First-principles data

Compound & Symmetry & Method & Density [g/cm³] & Mean distance to the nearest neighbour [Å] & Lattice constant a [Å] & Mean distance from the Ag site to its 8 nearest neighbours [Å] \\
\hline
Hf$_{2}$MoAg & No. 225 & r²SCAN & 12.56 & 2.888 & 6.669 & 2.888 \\